{"compound": "HfW", "space_group": "Pm-3m", "method": "r2SCAN, from the Fermi surface", "mean plasma frequency [eV]": 8.62}
{"compound": "Ca3Au2Bi2", "space_group": "Cmmm", "method": "r2SCAN+rVV10, from the Fermi surface", "mean plasma frequency [eV]": 4.82}
{"compound": "WVB2", "space_group": "Amm2", "method": "r2SCAN, from the Fermi surface", "mean plasma frequency [eV]": 5.72}
{"compound": "Sc5Ru", "space_group": "C2/m", "method": "r2SCAN, from the Fermi surface", "mean plasma frequency [eV]": 1.91}
{"compound": "RhNi3Y2", "space_group": "R-3m", "method": "r2SCAN, from the Fermi surface", "mean plasma frequency [eV]": 3.70}
{"compound": "HfNb2C3", "space_group": "P-3m1", "method": "r2SCAN, from the Fermi surface", "mean plasma frequency [eV]": 5.41}
{"compound": "Cd3Ti4", "space_group": "I4/mmm", "method": "r2SCAN, from the Fermi surface", "mean plasma frequency [eV]": 3.65}
{"compound": "Mg2BaGe2", "space_group": "I4/mmm", "method": "r2SCAN, from the Fermi surface", "mean plasma frequency [eV]": 1.94}
{"compound": "CuPd4", "space_group": "I4/mmm", "method": "r2SCAN, from the Fermi surface", "mean plasma frequency [eV]": 5.94}
{"compound": "Re2MoHf", "space_group": "Fm-3m", "method": "r2SCAN, from the Fermi surface", "mean plasma frequency [eV]": 3.56}
{"compound": "Cs2Sb3Te6", "space_group": "C2/m", "method": "r2SCAN+rVV10, from the Fermi surface", "mean plasma frequency [eV]": 1.77}
{"compound": "Ge2AsTe4", "space_group": "C2/m", "method": "r2SCAN+rVV10, from the Fermi surface", "mean plasma frequency [eV]": 3.33}
{"compound": "Ni7Sr3N4", "space_group": "Immm", "method": "PBEsol, from the Fermi surface", "mean plasma frequency [eV]": 2.16}
{"compound": "Ti2TaCo", "space_group": "P4/mmm", "method": "r2SCAN+rVV10, from the Fermi surface", "mean plasma frequency [eV]": 4.22}
{"compound": "Rh2SnAs", "space_group": "P-6m2", "method": "r2SCAN, from the Fermi surface", "mean plasma frequency [eV]": 6.26}
{"compound": "PtSbTe", "space_group": "P213", "method": "r2SCAN+rVV10, from the Fermi surface", "mean plasma frequency [eV]": 4.03}
{"compound": "GaMg6Ge2", "space_group": "Immm", "method": "r2SCAN+rVV10, from the Fermi surface", "mean plasma frequency [eV]": 3.31}
{"compound": "Zr3YN4", "space_group": "Cmmm", "method": "r2SCAN, from the Fermi surface", "mean plasma frequency [eV]": 6.69}
{"compound": "Y2OsC2", "space_group": "Pnma", "method": "r2SCAN, from the Fermi surface", "mean plasma frequency [eV]": 2.36}
{"compound": "Mg2HfZr2", "space_group": "I4/mmm", "method": "r2SCAN, from the Fermi surface", "mean plasma frequency [eV]": 3.86}
{"compound": "BaSbAs", "space_group": "P21/m", "method": "r2SCAN, from the Fermi surface", "mean plasma frequency [eV]": 2.77}
{"compound": "Hf3ScN4", "space_group": "Pm-3m", "method": "r2SCAN, from the Fermi surface", "mean plasma frequency [eV]": 8.03}
{"compound": "η-MgZn2", "space_group": "P63/mmc", "method": "r2SCAN+rVV10, from the Fermi surface", "mean plasma frequency [eV]": 5.30}
{"compound": "NiIr3", "space_group": "I4/mmm", "method": "r2SCAN, from the Fermi surface", "mean plasma frequency [eV]": 6.42}
{"compound": "AuSi", "space_group": "P63/mmc", "method": "r2SCAN, from the Fermi surface", "mean plasma frequency [eV]": 7.43}
{"compound": "Au2Ir3", "space_group": "R-3m", "method": "r2SCAN, from the Fermi surface", "mean plasma frequency [eV]": 6.35}
{"compound": "Bi4La5Te", "space_group": "Immm", "method": "r2SCAN+rVV10, from the Fermi surface", "mean plasma frequency [eV]": 2.62}
{"compound": "V3N2", "space_group": "R-3c", "method": "r2SCAN, from the Fermi surface", "mean plasma frequency [eV]": 3.41}
{"compound": "Hf3LiSe6", "space_group": "P-3m1", "method": "r2SCAN+rVV10, from the Fermi surface", "mean plasma frequency [eV]": 2.70}
{"compound": "Pd3Se4", "space_group": "Fd-3m", "method": "r2SCAN, from the Fermi surface", "mean plasma frequency [eV]": 2.86}
{"compound": "high-pressure monoclinic NbS3", "method": "r2SCAN+rVV10, from the Fermi surface", "mean plasma frequency [eV]": 1.92}
{"compound": "Sc3GeAs2", "space_group": "Immm", "method": "r2SCAN, from the Fermi surface", "mean plasma frequency [eV]": 3.78}